Computed values

## Ti₂PtSi₂ (titanium platinum silicide) in #71
PET-OMat-S (machine-learned potential) results
bulk modulus B_0: 163 GPa